DFT results

Ti2Ni2Pd (P4/mbm); DFT-r2SCAN; nearest neighbours (Ti–Ni) 2.43 Å; nearest neighbours (Ni–Pd) 2.68 Å